{"compound": "adsorbate-free cubic-phase TaN(100) with structural distortion", "system": "Si atom (bonded to 4 O, and to N of the surface) of intact adsorbed Si(OEt)4, coverage = 0.65/nm2", "method": "PBEsol ΔSCF on r²SCAN+rVV10 geometries", "remark": "not checked against measurements; the thin slab distorts; the surface is metastable, as it has a lower form; the slab is probably too thin, so it may be 0.4 eV off; the hole is probably overscreened in this small cell", "core-level Si 2p3/2 binding-energy shift (relative to Si bonded to 4 O in gaseous Si(OEt)4, after adding the adsorbate-free surface's work function) [eV]": -0.96}
{"compound": "bare Mo(110)", "system": "Si atom (bonded to 2 Cl, and to 3 Mo of the surface) of intact adsorbed SiCl2, coverage 0.89 per nm²", "method": "PBEsol ΔSCF on r²SCAN+rVV10 geometries", "remark": "not checked against measurements; at best metastable, as a reacted form is lower", "XPS chemical shift of Si 2p3/2 vs. Si bonded to 2 Cl in SiCl₂(g) (adsorbate-free surface work function added) [eV]": -4.31}